SnO (Pmn21) was studied in rev-vdW-DF2, where its E − E(Cmc21) equals -39.52 meV per atom.